DFT results

[rev-vdW-DF2//r2SCAN+rVV10] α-cristobalite SiO2(101) with 4.9 Si-H per nm², etch step (*O)3SiH + HF(g) + NH3(g) → (*O)2SiHF + *OH + NH3(g) (HF breaking the Si-O back bond, with NH3 as the proton's relay), A_cell = 1.63 nm² (remark: r2SCAN+rVV10 missed its lab check on barriers; a higher saddle may lie on the way; the saddle covers only a later part of the step): reaction barrier measured from the adsorbed initial state = 0.50 eV, ΔE‡ measured from the separated reactants = -0.39 eV
[HSE06-D3(BJ)//r2SCAN+rVV10 with a ωB97M-V cluster correction] otherwise H-covered Si(110), reaction SiH2Cl2(g) → SiH2Cl* + Cl* (dissociative adsorption) at two bonded surface atoms (bare Ge and bare Ge), 1.25 nm² cell (remark: r2SCAN+rVV10 missed its lab check on barriers): activation energy with respect to the adsorbed reactant = 0.47 eV, apparent barrier referenced to separated reactants = -0.01 eV, backward reaction barrier = 1.74 eV, Ea,overall (largest energy increase from any state to a later one) = 0.47 eV
[rev-vdW-DF2//r2SCAN+rVV10] otherwise clean Si (001)-2×1 surface with +3.0% in-plane lattice strain, reaction H* + H* → H2(g) (recombinative desorption) at neighbouring atoms of two dimers in one row (Si-H and Si-H), in-plane supercell area 2.51 nm² (remark: r2SCAN+rVV10 missed its lab check on barriers; a bare dimer is flat rather than buckled in some state; on this stretched face a flat dimer may be lower): activation energy Ea = 1.98 eV, reverse barrier height with respect to the products in their adsorbed state = 0.19 eV
[optB88-vdW//r2SCAN+rVV10] amorphous Si3N4 with 4.3×10¹⁴ cm⁻² NH2 and 4.3×10¹⁴ cm⁻² NH, reaction N-H* + Hf(OiPr)4 → N-Hf(OiPr)3* + iPrOH (Hf(OiPr)4 = tetraisopropoxohafnium) at a full inhibitor layer of acetylacetone (enol) (bound by Hacac + NH2* → C5H7O2* + NH3; 3.4 per nm²), in-plane cell area 1.16 nm² (remark: not checked against measurements; crowded by its periodic images; from a constrained structure, not a true saddle; its edge-sharing tetrahedra may be unusually reactive; one patch of a glass that a learned potential made; the slab has a lower form): energy barrier with respect to the adsorbed state = 5.63 eV
[HSE06-D3(BJ)//r2SCAN+rVV10] amorphous TiO2 with 4.1 OH per nm², reaction HfI4 → HfI3* + I*, 1.46 nm² cell (remark: r2SCAN+rVV10 missed its lab check on barriers; one patch of a glass that a learned potential made): energy barrier with respect to the adsorbed state = 1.01 eV, transition-state energy referenced to the reactants at infinite separation = -1.76 eV